Within LAK on r²SCAN geometries, a Zn atom (bonded to 4 O; 2.90 Å from the defect) at an O vacancy holding one H (charge +1; as H on metal; the missing O was bonded to 4 Zn; nearest metals Zn at 1.8 Å, Zn at 1.8 Å, Zn at 2.4 Å, Zn at 2.9 Å and Zn at 3.1 Å) in indium zinc oxide (amorphous, 1 In per 5 Zn) (remark: such values missed their lab check; a learned potential made the glass) is found to have a ⁶⁷Zn quadrupolar coupling constant C_Q of 16.4 MHz.
Within RPBE-D3//r²SCAN+rVV10, Nb(NtBu)(NEt2)3 adsorbed on α-cristobalite SiO2(101) with 4.9 single silanols per nm² (coverage 0.61 per nm², intact) (remark: the same calculation in r2SCAN+rVV10 missed its lab check; at best metastable, as a reacted form is lower in r2SCAN+rVV10) is found to have an adsorbate binding energy E_b (more negative = stronger binding) of -1.10 eV.
Within RPBE//r²SCAN+rVV10, the reaction Hf(acac)2* + F* + Sn(acac)2(g) → Hf(acac)3* + SnF(acac)(g) at a top Hf atom (originally bonded to 5 F and 1 O) on a-HfO₂ with an areal fluorine density of 6.7×10¹⁴ cm⁻² (1.19 nm² cell) (remark: not checked against measurements; a state may be metastable; crowded by its periodic images; one patch of a glass that a learned potential made; the surface is metastable, as it has a lower form) is found to have a reaction energy of ligand uptake of 0.80 eV.
Within DFT-PBEsol, an As dopant on a N site (As_{N}) in aluminum nitride (charge +1, 1 unpaired electron) (remark: its small supercell probably lowers the symmetry; from a small supercell, whose images affect the defect strongly; sensitive to a small gap between the defect's levels) is found to have a force constant k of the As–Al stretch (2 nearest Al atoms) of 10.4 eV/Å², an As–Al bond-stretching force constant k (3rd closest Al atom) of 9.1 eV/Å² and a bond-stretching force constant k between As and its 4th closest Al atom of 6.8 eV/Å².
Within scalar-relativistic r²SCAN, an isolated pair of neutral S and Ar atoms (lowest electronic state found, the interaction energy over the bare nuclei's repulsion) (remark: not checked against measurements) is found to have a V(r)/[Z₁Z₂e²/(4πε₀r)] at a separation of 0.15 Å of 0.370, a V(r)/[Z₁Z₂e²/(4πε₀r)] at a separation of 0.2 Å of 0.283, a V(r)/[Z₁Z₂e²/(4πε₀r)] at a separation of 0.25 Å of 0.224, a V(r)/[Z₁Z₂e²/(4πε₀r)] at a separation of 0.3 Å of 0.185, a V(r)/[Z₁Z₂e²/(4πε₀r)] at a separation of 0.35 Å of 0.153 and a V(r)/[Z₁Z₂e²/(4πε₀r)] at a separation of 0.4 Å of 0.124.
Interstitial Ni (Niᵢ) in gallium(III) arsenide (neutral, 1e20 defects/cm³) was studied in PBEsol (partly with r²SCAN force constants) + T-matrix and Boltzmann transport (remark: the same calculation in r2SCAN missed its lab check; rough, as an atom is too loosely held to be harmonic), where its average phonon-defect scattering rate at 0.5 THz equals 0.027 ns⁻¹, its average phonon-defect scattering rate at 1 THz equals 0.85 ns⁻¹, its average phonon-defect scattering rate at 1.5 THz equals 41 ns⁻¹, its average phonon-defect scattering rate at 2 THz equals 68 ns⁻¹, its average phonon-defect scattering rate at 3 THz equals 67 ns⁻¹ and its average phonon-defect scattering rate at 4 THz equals 9.2 ns⁻¹.
Within DD-PBE0 on HSE06 geometries, a pair made of an Al dopant on a Si site and a N vacancy (Al_{Si}–V_{N}) in sinoite (disilicon dinitride oxide) (charge +1, spin 1/2, about C1 symmetry, nucleus: Si with 1 O at 1.62 Å and 3 N at 1.71 to 1.75 Å, 2.89 Å from the atom with the most spin) (remark: this charge is never the stable one; not fully relaxed; the isotropic part lacks core polarization) is found to have a ²⁹Si Fermi contact term of -13.0 MHz and an A_dip(²⁹Si) (A∥ = A_iso + 2A_dip) of -1.30 MHz.
Within ωB97M-V//ωB97X-D3(BJ), gaseous GeCl2(OSiH3) (name: dichloro(siloxo)germanium) (remark: not checked against measurements) is found to have an electron affinity (adiabatic) of 3.79 eV.
Within DD-r²SCAN, a Ti dopant on a Ga site (Ti_{Ga}) in gallium(III) nitride (net spin 0 μB at charge +1 and 1 μB at charge 0) (remark: such values missed their lab check) is found to have a vertical defect-to-conduction-band transition energy, initial charge 0 of 1.29 eV and a vertical transition energy for radiative hole capture, initial charge state 0 of 2.40 eV.
a free-standing (010) film of 6 cation layers cut from monoclinic (P21/c) Hf0.5Zr0.5O2 (Hf and Zr in alternate planes, 2×1 cell, bare) was studied in HSE06 on r²SCAN+rVV10 geometries (remark: this method missed its lab check; the k-mesh can miss a band edge), where its average bulk-referenced IP of the two surfaces equals 8.91 eV.
the reactant-side complex along the gas-phase abstraction path from Al(C₂H₅)₃ + CH₃ to Al(CH₃CH)(C₂H₅)₂ + CH₄ (doublet) was studied in ωB97M-V//ωB97X-D3(BJ) (remark: not checked against measurements), where its H − H(separated reactants) at 298 K equals -27.8 kJ mol⁻¹.
Within rev-vdW-DF2, subsurface P interstitial at the Al-terminated Al₃Ta(110) surface (1.4 P atoms/nm², most stable site 2.15 to 5 Å deep) (remark: metastable, as a structure with a displaced host atom lies over 1 eV lower) is found to have a z(P) − z(top atoms of clean surface) of -5.15 Å, a shortest P–Al distance of 2.25 Å, a shortest P–Ta distance of 2.25 Å and a net charge on phosphorus (Bader partitioning) of -2.47 e.
Within DFT-r2SCAN, N on O's site in amorphous In-Ga oxide (In:Ga = 1:1) (charge -1, as a nitride ion, with N bonded to Ga at 1.90 Å, Ga at 1.92 Å, Ga at 2.07 Å, In at 2.26 Å) (remark: a learned potential made the glass) is found to have a highest harmonic wavenumber of the defect with the host atoms frozen of 676 1/cm and a Bader charge on that N atom of -1.63 e.
Within ωB97X-D3(BJ), gaseous [AlF3]2 (name: aluminium trifluoride dimer) is found to have a d(Al–Al) of 2.736 Å and a shortest d(Al–F) of 1.635 Å.
Within HSE06 on r²SCAN geometries, an H atom (of a hydroxyl; nearest O at 0.971 and 1.97 Å; its O has Zn at 2.07 Å (which has 5 O), In at 2.30 Å (5 O)) at interstitial H (charge -1; as a hydroxyl; nearest metals Zn at 2.4 Å, Ga at 2.4 Å, Zn at 2.5 Å, In at 2.7 Å and In at 2.8 Å) in InGaZnO₄ with an amorphous structure (remark: such values missed their lab check, which had only other elements; a learned potential made the glass; metals trap two of the electrons, and in HSE06 such forms are almost never as stable as charge +1) is found to have a C_Q(²H) of 0.278 MHz and a η (EFG) of 0.04.
gaseous CF2CFCHCH was studied in ωB97M-V//ωB97X-D3(BJ) (remark: not checked against measurements), where its ionization energy (adiabatic, cation rearranged) equals 7.04 eV.